DFT results

[HSE06] La3In2Ga (P-3m1): mean density of states in a window of roughly ±0.2 eV centred on EF = 0.334 states/eV per atom, shear modulus (VRH average) = 27.98 GPa, Young's modulus (Voigt–Reuss–Hill average) = 71.31 GPa, elastic constant C11 = 100.1 GPa, elastic constant C12 = 34.07 GPa, elastic constant C13 = 22.92 GPa
[PBEsol] Ba2Fe2OSe2F2 (I4/mmm): mean density of states in a window of roughly ±0.2 eV centred on EF = 0.397 states/eV per atom, near-EF spin polarization = -55.32 %, highest spin magnetic moment among all atomic sites = 3.289 μ_B